Calculated properties

At the r²SCAN+U level, MnH2CPO6 in C2/m shows a mean Bader charge (Mn) of 1.62 e, a mean Bader charge (H) of 0.67 e, a mean Bader charge (C) of 1.76 e, a mean Bader charge (P) of 3.89 e and a mean Bader charge (O) of -1.44 e.
At the r2SCAN level, cubic Ga4InMg in F-43m shows a formation energy of 0.1 eV per atom.
According to r2SCAN, tetragonal As4La2Ni3Pd in P-4m2 has a formation energy of -1.0 eV per atom.
According to r2SCAN, monoclinic AgO4SrV in P21/m has a field gradient Vzz (Ag) of -4.92 ×10²¹ V/m², a field gradient's asymmetry (Ag) of 0.00, a field gradient Vzz (Sr) of -8.01 ×10²¹ V/m², a field gradient's asymmetry (Sr) of 0.69, a quadrupole coupling size (Sr) of 59.1 MHz and a highest NQR line (Sr) of 9.46 MHz.